SnSi2O6 (space group C222) was studied in LDA (remark: doubtful: it includes the strain energy of another functional's geometry), where its ΔH_mix relative to SiO2 (P6422) and SnO2 (P6422) equals 0.306 meV atom⁻¹.